Simulation summary

Mg7Sc (Fm-3m), substitutional Y on the Sc site, 1-in-8 replacement by DFT-HSE06 → density of states within about 0.4 eV of the Fermi level 0.609 states/eV per atom
CuHf2Bi3 (P-4m2) by DFT-HSE06 → density of states within about 0.4 eV of the Fermi level 0.415 states/eV per atom